Calculated properties

With r2SCAN+rVV10, we obtain for a Cl atom (bonded to 3 Mo of the surface; one of 2 alike) of reacted Cl2 (split into 2 × Cl (on Mo)) on Mo(110)-(2×1)-O (θ = 1/2, 3-fold hollow sites) (areal coverage of 0.89 per square nanometer) (remark: other products may be lower) a shortest Cl–Mo bond length to the surface of 2.48 Å, a d$_{max}$(Cl–Mo_surf) of 2.65 Å and a height above the topmost non-hydrogen atom of the adsorbate-free surface of 0.8 Å.